| Crystal | System | Functional | Remark | Result |
|---|---|---|---|---|
| TS geometry for migration of atomic boron into the NiSi(010) surface terminated by both Ni and Si | b < a < c convention, B at 1.7 atoms/nm², between its ground-state site within 2.15 Å and that between 2.15 and 4.3 Å deep | rev-vdW-DF2 | the saddle leads to a state with a displaced host atom | vibrational wavenumber of B in the frozen host (lower of two modes normal to the path) 484 1/cm; larger of the two boron normal-mode frequencies transverse to the reaction path with the host immobilized 555 1/cm |
| the transition state for diffusion of B into the Nb(110) surface | 1.6 B atoms/nm², between its most stable site up to 2.15 Å deep and that 2.15 to 4.3 Å deep | rev-vdW-DF2 | - | vibrational wavenumber of B in the frozen host (lower of two modes normal to the path) 638 1/cm; larger of the two boron normal-mode frequencies transverse to the reaction path with the host immobilized 669 1/cm |
| TS geometry for migration of atomic boron into the TiSi(210) surface terminated by both Si and Ti | axes b < c < a, 1.0 B atoms/nm², between its most stable site on the surface and that up to 2.15 Å deep | rev-vdW-DF2 | the saddle leads to a state with a displaced host atom | vibrational wavenumber of B in the frozen host (lower of two modes normal to the path) 328 1/cm; larger of the two boron normal-mode frequencies transverse to the reaction path with the host immobilized 681 1/cm |
| the transition state for diffusion of B into the Si-terminated tetragonal WSi2(112) surface | 1.2 B atoms/nm², between its most stable site up to 2.15 Å deep and that 2.15 to 4.3 Å deep | rev-vdW-DF2 | the saddle leads to a state with a displaced host atom | vibrational wavenumber of B in the frozen host (lower of two modes normal to the path) 494 1/cm; larger of the two boron normal-mode frequencies transverse to the reaction path with the host immobilized 775 1/cm |
| subsurface interstitial B under the Sc-terminated ScSi(010) surface | axes c < a < b, 1.7 B atoms/nm², most stable site 2.15 to 4.3 Å deep | rev-vdW-DF2 | - | B vibrational frequency (lowest of three modes, frozen lattice) 434 1/cm; middle of three vibrational eigenfrequencies with only the B atom free to move 546 1/cm; frequency ν of the stiffest of the three localized B modes with the host held fixed 553 1/cm |